{"compound": "low-density a-InGaZnO₄ (ρ = 5.53 g/cm³)", "system": "H atom (neighbours Zn at 1.55 Å (which has 2 O), Zn at 1.81 Å (4 O); nearest O at 2.56 and 2.56 Å) at an O vacancy holding two H (charge 0; as two H on metals; the missing O was bonded to 3 In and 1 Ga; nearest metals Ga at 1.9 Å, In at 2.3 Å, In at 2.4 Å, In at 2.8 Å and In at 3.6 Å)", "method": "HSE06 on r²SCAN geometries", "remark": "such values missed their lab check, which had only other elements; a learned potential made the glass; includes a lasting rearrangement of the glass", "²H quadrupolar coupling constant (C_Q) [MHz]": 0.078, "asymmetry ηQ of the quadrupole coupling tensor": 0.28}
{"compound": "amorphous multicomponent oxide with In, Ga and Zn cations in a mole ratio of 1:3:2", "system": "H atom (neighbours In at 1.86 Å (which has 3 O), In at 1.98 Å (5 O); nearest O at 2.50 and 2.59 Å) at an O vacancy holding one H (charge -1; as H on metal; the missing O was bonded to 2 In, 1 Ga and 1 Zn; nearest metals In at 2.0 Å, In at 2.2 Å, Ga at 2.2 Å, Zn at 2.3 Å and Ga at 3.5 Å)", "method": "r2SCAN meta-GGA", "remark": "such values missed their lab check, which had only other elements; a learned potential made the glass; metals trap two of the electrons, and in HSE06 such forms are almost never as stable as charge +1", "²H quadrupolar coupling constant (C_Q) [MHz]": 0.059, "asymmetry ηQ of the quadrupole coupling tensor": 0.32}
{"compound": "non-crystalline In-Zn oxide of metal composition In:Zn = 1:5", "system": "H atom (of a hydroxyl; nearest O at 0.976 and 1.83 Å; its O has Zn at 1.96 Å (which has 4 O), Zn at 2.03 Å (4 O), In at 2.46 Å (4 O)) at interstitial H (charge -1; as a hydroxyl; nearest metals Zn at 2.3 Å, Zn at 2.4 Å, Zn at 2.4 Å, Zn at 2.5 Å and In at 2.8 Å)", "method": "r2SCAN meta-GGA", "remark": "such values missed their lab check, which had only other elements; a learned potential made the glass; it may ionize in a larger cell; metals trap two of the electrons, and in HSE06 such forms are almost never as stable as charge +1", "²H quadrupolar coupling constant (C_Q) [MHz]": 0.256, "asymmetry ηQ of the quadrupole coupling tensor": 0.07}
{"compound": "amorphous multicomponent oxide with In, Ga and Zn cations in a mole ratio of 5:1:3", "system": "H atom (neighbours In at 1.81 Å (which has 5 O), In at 2.29 Å (5 O), In at 2.42 Å (5 O); nearest O at 2.44 and 2.63 Å) at interstitial H (charge -1; as H on metal; nearest metals In at 1.8 Å, In at 2.3 Å, In at 2.4 Å, Zn at 2.7 Å and In at 3.4 Å)", "method": "LAK on r²SCAN geometries", "remark": "such values missed their lab check, which had only other elements; a learned potential made the glass; usually not the lowest form at this charge; includes a lasting rearrangement of the glass", "²H quadrupolar coupling constant (C_Q) [MHz]": 0.050, "asymmetry ηQ of the quadrupole coupling tensor": 0.38}